{"compound": "In4Sb2S9", "space_group": "P-3c1, no. 165", "method": "r²SCAN", "mean Bader charge (In) [e]": 1.45, "mean Bader charge (Sb) [e]": 1.34, "mean Bader charge (S) [e]": -0.94}
{"compound": "alpha-As2Se3", "method": "r²SCAN+rVV10", "mean Bader charge (As) [e]": 0.54, "mean Bader charge (Se) [e]": -0.36}
{"compound": "Al3AuHf2", "space_group": "R-3m, no. 166", "method": "r²SCAN", "mean Bader charge (Hf) [e]": 1.10, "mean Bader charge (Au) [e]": -3.10, "mean Bader charge (Al) [e]": 0.30}
{"compound": "Na2VCl6", "space_group": "P21/c", "method": "r²SCAN+U", "mean Bader charge (Na) [e]": 0.90, "mean Bader charge (V) [e]": 1.95, "mean Bader charge (Cl) [e]": -0.62}